{"formula": "zinc-blende GaAs", "sg": "F-43m", "case": "Si on Ga's site next to a vacancy of Ga, charge 0, spin 1, about C1 symmetry, nucleus: As with 1 Si at 2.36 Å and 2 Ga at 2.46 to 2.48 Å, 3.9 Å from the atom with the most spin", "xc": "DD-PBE0 on HSE06 geometries", "remark": "the ground state is unsure; the sign means little, as η is near 1", "arsenic-75 quadrupolar coupling constant CQ [MHz]": 68.3}
{"formula": "wurtzite GaN", "sg": "P63mc", "case": "As on N's site next to Fe on Ga's site, charge 0, spin 5/2, about C3v symmetry, nucleus: As with 3 Ga at 2.27 Å and 1 Fe at 2.30 Å, part of the defect, 2.3 Å from the atom with the most spin", "xc": "PBEsol on HSE06 geometries", "arsenic-75 quadrupolar coupling constant CQ [MHz]": -1.32, "∫(ρ↑ − ρ↓) dV over the atom's Voronoi cell [electrons]": 0.203}
{"formula": "rutile GeO2", "sg": "#136", "case": "H interstitial defect next to As incorporated on the Ge sublattice, charge +1, spin 1/2, about C1 symmetry, nucleus: As with 6 O at 1.80 to 2.21 Å, part of the defect and with the most spin", "xc": "r²SCAN on HSE06 geometries", "remark": "this charge is never the stable one", "arsenic-75 quadrupolar coupling constant CQ [MHz]": -45.9, "∫(ρ↑ − ρ↓) dV over the atom's Voronoi cell [electrons]": 0.307}